α-In2Se3-type AlInSeTe2 monolayer, atomic planes Te/Al/Se/In/Te from bottom to top, reversed form, fourfold metal above, in the cell of the polar form with fourfold metal below by PBEsol (remark: not checked against measurements) → electrostatic potential step (vacuum above minus below) 1.227 V